Simulation summary

monoclinic hafnium(IV) oxide, aluminum incorporated on the hafnium sublattice next to zirconium incorporated on the hafnium sublattice
functional: r2SCAN meta-GGA
lowest energy found at a separation of 4.54 Å relative to the nearest-neighbor pair (charge state -1): 0.03 eV